B2 TiCo ([001], [110] shear strain component = +6.75%) was studied in r2SCAN, where its lowest ω_opt(Γ) (< 0 if imaginary) equals 225.2 cm-1.
Within r2SCAN, K6Hg3O [C2/m, monoclinic] (P = 2 GPa) is found to have a lowest ω_opt(Γ) (< 0 if imaginary) of 16.16 cm-1.
Within rVV10, GeSSe [P-3m1, trigonal] is found to have a lowest ω_opt(Γ) (< 0 if imaginary) of 26.40 cm-1.
Within r2SCAN, Ga6N2P3As [P3m1] (+3% biaxial strain in the (0001) plane, other dimensions held) is found to have a lowest ω_opt(Γ) (< 0 if imaginary) of 47.89 cm-1.